Computed values

O vacancy in the vicinity of the a-In3GaZn2O8/a-HfO2 interface (d = 0.5 Å from interface 1 into a-In3GaZn2O8, first shell 1 Ga / 1 Hf / 1 Zn) was studied in hybrid DFT (HSE06) (remark: one site in one model; one charge is only metastable; the glass itself may hold the carrier; a lower structure may be missing; this method missed its lab check), where its trap energy E_T − E_V for the +2/+1 transition, with respect to the a-In3GaZn2O8 valence band equals 2.39 eV, its E_C − E_t (+2/+1, a-In3GaZn2O8) equals -0.13 eV, its trap energy E_T − E_V for the +2/+1 transition, with respect to the a-HfO2 valence band equals 2.79 eV and its E_C − E_t (+2/+1, a-HfO2) equals 2.76 eV.